{"compound": "TiN (100), bare", "system": "reaction SiMe3(NMe2) → C5H14NSi* + H* (by C-H scission, on the surface's metal atoms; SiMe3(NMe2) = (dimethylamino)trimethylsilane), 1.16 nm² cell, gas at 10 Pa", "method": "transition-state theory on r2SCAN+rVV10", "remark": "this method missed its lab check on sticking probabilities", "Arrhenius activation energy of the reaction from the adsorbed state at 250 °C [eV]": 1.39, "base-10 logarithm of the Arrhenius A factor for reaction from the adsorbed precursor state in s⁻¹ at 250 °C": 12.3, "log k (base 10, k in s⁻¹) for the surface reaction from the adsorbed state at 250 °C": -1.1, "log10 kr (reverse reaction, kr in s⁻¹) at 250 °C": 0.4, "log10 of the reaction probability per surface collision at 250 °C": -9.8}
{"compound": "amorphous Al₂O₃ with 7.2 OH/nm²", "system": "reaction O-H* + MoOCl4 → O-MoOCl3* + HCl at a full inhibitor layer of (dimethylamino)trimethylsilane (bound by SiMe3(NMe2) + H* → SiC3H9* + C2H7N; 2.7 per nm²), 1.11 nm² cell, gas at 10 Pa", "method": "transition-state theory on HSE06-D3(BJ)//r2SCAN+rVV10", "remark": "not checked against measurements; one patch of a glass that a learned potential made; the slab has a lower form; with estimated vibrations", "Arrhenius activation energy of the reaction from the adsorbed state at 400 °C [eV]": 1.32, "log k (base 10, k in s⁻¹) for the surface reaction from the adsorbed state at 400 °C": 2.5, "log10 kr (reverse reaction, kr in s⁻¹) at 400 °C": 10.7, "log10 of the reaction probability per surface collision at 400 °C": -8.7}
{"compound": "amorphous SiO₂ with 4.1 OH/nm²", "system": "reaction O-H* + HfCpCl3 → O-Hf(C5H5)Cl2* + HCl (HfCpCl3 = trichloro(cyclopentadienyl)hafnium) at a full inhibitor layer of bis(dimethylamino)dimethylsilane (bound by SiMe2(NMe2)2 + H* → SiC4H12N* + C2H7N; 2.1 per nm²), 1.45 nm² cell, gas at 10 Pa", "method": "transition-state theory on r2SCAN+rVV10", "remark": "not checked against measurements; one patch of a glass that a learned potential made; the slab has a lower form; with estimated vibrations", "Arrhenius activation energy of the reaction from the adsorbed state at 250 °C [eV]": 0.94, "base-10 logarithm of the Arrhenius A factor for reaction from the adsorbed precursor state in s⁻¹ at 250 °C": 11.2, "log k (base 10, k in s⁻¹) for the surface reaction from the adsorbed state at 250 °C": 2.2, "log10 kr (reverse reaction, kr in s⁻¹) at 250 °C": 11.0, "log10 of the reaction probability per surface collision at 250 °C": -9.3}
{"compound": "amorphous HfO₂ with 6.7 OH/nm²", "system": "reaction O-H* + Hf(MeCp)2Me(OMe) → O-Hf(MeCp)2(OMe)* + CH4 (Hf(MeCp)2Me(OMe) = methoxo(methyl)bis(methylcyclopentadienyl)hafnium) at a full inhibitor layer of butylphosphonic acid (bound by BuPO3H2 + OH* → PC4H10O3* + H2O; 3.3 per nm²), less one molecule per cell,, 1.19 nm² cell, gas at 10 Pa", "method": "transition-state theory on ωB97M-V//r2SCAN+rVV10", "remark": "not checked against measurements; an unconfirmed saddle; one patch of a glass that a learned potential made; with estimated vibrations", "Arrhenius activation energy of the reaction from the adsorbed state at 250 °C [eV]": 0.94, "log k (base 10, k in s⁻¹) for the surface reaction from the adsorbed state at 250 °C": 2.3, "log10 of the reaction probability per surface collision at 250 °C": -4.5}
{"compound": "amorphous Ta2O5 with 4.7 OH per nm²", "system": "reaction [C4H9O3P]H* + MoCl5 → [C4H9O3P]MoCl4* + HCl at a full inhibitor layer of butylphosphonic acid (bound by BuPO3H2 + OH* → PC4H10O3* + H2O; 4.7 per nm²), 1.27 nm² cell, gas at 10 Pa", "method": "transition-state theory on HSE06-D3(BJ)//r2SCAN+rVV10", "remark": "not checked against measurements; an unconfirmed saddle; one patch of a glass that a learned potential made; the slab has a lower form; with estimated vibrations", "Arrhenius activation energy of the reaction from the adsorbed state at 400 °C [eV]": 2.61, "log k (base 10, k in s⁻¹) for the surface reaction from the adsorbed state at 400 °C": -6.7, "log10 of the reaction probability per surface collision at 400 °C": -19.0}
{"compound": "amorphous TiO₂ with 4.1 OH/nm²", "system": "reaction O-H* + MoCl5 → O-MoCl4* + HCl at a full inhibitor layer of acetylacetone (enol) (bound by Hacac + OH* → C5H7O2* + H2O; 2.0 per nm²), 1.46 nm² cell, gas at 10 Pa", "method": "transition-state theory on rev-vdW-DF2//r2SCAN+rVV10", "remark": "not checked against measurements; one patch of a glass that a learned potential made; with estimated vibrations", "Arrhenius activation energy of the reaction from the adsorbed state at 400 °C [eV]": 0.28, "log k (base 10, k in s⁻¹) for the surface reaction from the adsorbed state at 400 °C": 9.8, "log10 kr (reverse reaction, kr in s⁻¹) at 400 °C": 8.6, "log10 of the reaction probability per surface collision at 400 °C": -2.3}
{"compound": "a-Si₃N₄ with an areal density of 4.3 per nm² for NH₂ and 4.3 per nm² for NH", "system": "reaction NH2* + tBuCOOH → O2CtBu* + NH3 (tBuCOOH = pivalic acid), 1.16 nm² cell, gas at 10 Pa", "method": "transition-state theory on rev-vdW-DF2//r2SCAN+rVV10", "remark": "this method missed its lab check on sticking probabilities; its edge-sharing tetrahedra may be unusually reactive; one patch of a glass that a learned potential made; the slab has a lower form", "Arrhenius activation energy of the reaction from the adsorbed state at 250 °C [eV]": 0.83, "log k (base 10, k in s⁻¹) for the surface reaction from the adsorbed state at 250 °C": 5.2, "log10 kr (reverse reaction, kr in s⁻¹) at 250 °C": 6.9, "log10 of the reaction probability per surface collision at 250 °C": -3.8}
{"compound": "H-terminated Si(100)-(2×1), one H per surface dimer atom", "system": "reaction EtOH → OEt* + H* (by O-H scission, opening one of the surface's Si-Si bonds; EtOH = ethanol), 1.18 nm² cell, gas at 10 Pa", "method": "transition-state theory on ωB97M-V//r2SCAN+rVV10", "remark": "r2SCAN+rVV10 missed its lab check on sticking probabilities", "Arrhenius activation energy of the reaction from the adsorbed state at 250 °C [eV]": 1.21, "log k (base 10, k in s⁻¹) for the surface reaction from the adsorbed state at 250 °C": 0.0, "log10 kr (reverse reaction, kr in s⁻¹) at 250 °C": -6.0, "log10 of the reaction probability per surface collision at 250 °C": -12.7}
{"compound": "bare Cu(111)", "system": "reaction [C4H9S]* + Si2Cl6 → Cl* + [C4H9S]Si(SiCl3)Cl2 at a full inhibitor layer of butanethiol (bound by BuSH → C4H9S* + ½ H2; 6.1 per nm²), less one molecule per cell,, 1.48 nm² cell, gas at 10 Pa", "method": "transition-state theory on optB88-vdW//r2SCAN+rVV10", "remark": "not checked against measurements; with estimated vibrations", "Arrhenius activation energy of the reaction from the adsorbed state at 400 °C [eV]": 2.14, "log k (base 10, k in s⁻¹) for the surface reaction from the adsorbed state at 400 °C": -3.0, "log10 kr (reverse reaction, kr in s⁻¹) at 400 °C": 0.8, "log10 of the reaction probability per surface collision at 400 °C": -14.9}
{"compound": "bare Ru(0001) slab", "system": "reaction TiCl4 → TiCl3* + Cl* at a full inhibitor layer of (dimethylamino)trimethylsilane (bound by SiMe3(NMe2) → SiC5H14N* + ½ H2; 1.9 per nm²), less one molecule per cell,, 1.57 nm² cell, gas at 10 Pa", "method": "transition-state theory on optB88-vdW//r2SCAN+rVV10", "remark": "not checked against measurements; an unconfirmed saddle; with estimated vibrations", "Arrhenius activation energy of the reaction from the adsorbed state at 250 °C [eV]": 0.48, "log k (base 10, k in s⁻¹) for the surface reaction from the adsorbed state at 250 °C": 8.5, "log10 kr (reverse reaction, kr in s⁻¹) at 250 °C": 11.4, "base-10 logarithm of the per-site forward rate in s⁻¹ at 250 °C, assuming no reverse reaction": 4.2}
{"compound": "bare W(110)", "system": "reaction Hf(NMe2)4 → C8H23HfN4* + H* (by C-H scission; Hf(NMe2)4 = tetrakis(dimethylamido)hafnium) at a full inhibitor layer of HCOOH (bound by HCOOH → CHO2* + ½ H2; 7.4 per nm²), 1.48 nm² cell, gas at 10 Pa", "method": "transition-state theory on r2SCAN+rVV10", "remark": "not checked against measurements; the inhibitors move aside, over an unknown barrier; with estimated vibrations", "Arrhenius activation energy of the reaction from the adsorbed state at 250 °C [eV]": 1.25, "base-10 logarithm of the Arrhenius A factor for reaction from the adsorbed precursor state in s⁻¹ at 250 °C": 13.1, "log k (base 10, k in s⁻¹) for the surface reaction from the adsorbed state at 250 °C": 1.0, "log10 kr (reverse reaction, kr in s⁻¹) at 250 °C": 2.4, "log10 of the reaction probability per surface collision at 250 °C": -10.2}
{"compound": "bare Mo(110) slab", "system": "reaction [C5H14NSi]* + Mo(NtBu)2(NMe2)2 → NMe2* + [C5H14NSi]Mo(NtBu)2(NMe2)* (Mo(NtBu)2(NMe2)2 = bis(tert-butylimido)bis(dimethylamido)molybdenum) at a full inhibitor layer of (dimethylamino)trimethylsilane (bound by SiMe3(NMe2) → SiC5H14N* + ½ H2; 2.0 per nm²), 1.54 nm² cell, gas at 10 Pa", "method": "transition-state theory on rev-vdW-DF2//r2SCAN+rVV10", "remark": "not checked against measurements; with estimated vibrations", "Arrhenius activation energy of the reaction from the adsorbed state at 250 °C [eV]": 1.39, "log k (base 10, k in s⁻¹) for the surface reaction from the adsorbed state at 250 °C": -3.9, "log10 kr (reverse reaction, kr in s⁻¹) at 250 °C": 1.1, "base-10 logarithm of the per-site forward rate in s⁻¹ at 250 °C, assuming no reverse reaction": -10.2}
{"compound": "amorphous MoO3 with 4.1 OH per nm² (a model of molybdenum's native oxide)", "system": "reaction O-H* + Hf(NMe2)4 → O-Hf(NMe2)3* + HNMe2 (Hf(NMe2)4 = tetrakis(dimethylamido)hafnium) at a full inhibitor layer of acetic acid (bound by AcOH + OH* → C2H3O2* + H2O; 4.1 per nm²), less one molecule per cell,, 1.46 nm² cell, gas at 10 Pa", "method": "transition-state theory on HSE06-D3(BJ)//r2SCAN+rVV10", "remark": "not checked against measurements; a structure isn't fully relaxed; from a constrained structure, not a true saddle; its electronic state is in doubt; one patch of a glass that a learned potential made; the reference layer relaxed to a lower form; the true top may be higher; with estimated vibrations", "Arrhenius activation energy of the reaction from the adsorbed state at 250 °C [eV]": 0.21, "log k (base 10, k in s⁻¹) for the surface reaction from the adsorbed state at 250 °C": 11.1, "log10 kr (reverse reaction, kr in s⁻¹) at 250 °C": 4.6, "log10 of the reaction probability per surface collision at 250 °C": 0.0}
{"compound": "bare Co(0001)", "system": "reaction hexyne → C6H9* + H* (by C-H scission; hexyne = 3-hexyne), 0.84 nm² cell, gas at 10 Pa", "method": "transition-state theory on r2SCAN+rVV10", "remark": "this method missed its lab check on sticking probabilities", "Arrhenius activation energy of the reaction from the adsorbed state at 250 °C [eV]": 0.51, "base-10 logarithm of the Arrhenius A factor for reaction from the adsorbed precursor state in s⁻¹ at 250 °C": 13.4, "log k (base 10, k in s⁻¹) for the surface reaction from the adsorbed state at 250 °C": 8.5, "log10 kr (reverse reaction, kr in s⁻¹) at 250 °C": 8.7, "log10 of the reaction probability per surface collision at 250 °C": 0.0}